DFT results

- Pr$_{2}$Ni$_{12}$As$_{7}$ (P$\bar{6}$): r2SCAN (remark: 4f moments left out) magnetization M 0.00 μB/atom
- ZrMnAs (112) surface (Pnma): r2SCAN+rVV10 E$_{vac}$ − E$_{F}$ 3.98 eV
- Mg$_{2}$Co$_{3}$Si (10$\bar{1}$7) surface (R$\bar{3}$m): r2SCAN surface energy per unit area 1.93 J/m2
- BiGa$_{35}$Se$_{36}$ (P3m1): HSE06+D3 calculated E$_{g}$ 1.29 eV
- Rh$_{3}$CuAl$_{2}$ (P$\bar{3}$m1): RPBE (remark: −0.11 eV on another face) H adsorption energy minus OH adsorption energy (RPBE) -0.31 eV
- RuIrO4 (Cmmm): r2SCAN heat of formation -1.08 eV per atom
- Hg3BeTe4 (P-43m): r2SCAN ρ 7.32 g/cm3, energy relative to the most stable decomposition products 31 meV/atom, energy of cohesion 2.02 eV per atom
- Ba$_{3}$SrSb$_{2}$O$_{9}$ (P$\bar{1}$): r2SCAN magnetization M 0.00 μB/atom
- Mn$_{17}$Fe$_{12}$ (I$\bar{4}$3m): r2SCAN maximum local magnetic moment 3.74 μ_B, saturation magnetic polarisation J$_{s}$ 0.18 T, unsigned degree of spin polarisation at E$_{F}$ 5 %
- Ca$_{8}$Mn$_{15}$CoSb$_{16}$ (Cm): r2SCANh atomic volume 26.7 Å³ per atom
- CuCrTeO$_{6}$ (10$\bar{1}$) surface (Pc): r2SCAN+U (remark: may be polar) surface energy per unit area 1.23 J/m2
- VCrGeC (P-3m1), (01-12) surface, no spin: PBEsol E$_{vac}$ − E$_{F}$ 4.05 eV
- Hf$_{3}$Ni$_{4}$Ge$_{4}$ (011) surface (Immm): r2SCAN (remark: on (011), N next to Hf, H to Hf and Ni) ΔE‡_diss(NH$_{3}$*, r²SCAN) 1.07 eV, r2SCAN transition-state energy for NH$_{3}$ dissociation -0.385 eV, E$_{FS}$(NH$_{3}$ dissociation, adjacent fragments, r²SCAN) -0.85 eV
- Au$_{8}$In$_{2}$Al (Immm): r2SCAN heat of formation -0.18 eV per atom
- Ge$_{2}$TeSe (10$\bar{1}$7) surface (R3m): r2SCAN+rVV10 surface energy per unit area 0.38 J/m2
- Zr2Fe3Al (P63/mmc), (20-21) surface: r2SCAN+rVV10 surface energy per unit area 2.53 J/m2
- Pr2MgIr2 (Immm): r2SCAN atomic volume 22.7 Å³ per atom
- Hf$_{8}$C$_{2}$O (110) surface (C2/m): r2SCAN surface energy per unit area 2.09 J/m2
- Ti$_{7}$MoO$_{8}$(SO$_{4}$)$_{8}$ (P1): r2SCAN magnetization M 0.00 μB/atom
- Sc2SiO5 (C2/c): HSE06 calculated E$_{g}$ 6.50 eV
- Ga3Mo(NO2)4(NO3)16 (P1), (012) surface: r2SCAN+rVV10 (remark: perhaps lowered by a distortion) surface energy per unit area 0.22 J/m2
- Y$_{5}$CuPb$_{3}$ (0001) surface (P6$_{3}$/mcm): r2SCAN+rVV10 E$_{vac}$ − E$_{F}$ 2.83 eV
- Tb$_{2}$Mg (I4/mmm): r2SCAN+rVV10 (remark: 4f moments left out) magnetization M 0.25 μB/atom
- InIBr (C2): r2SCAN+rVV10 G-modulus 3 GPa, Young modulus 9 GPa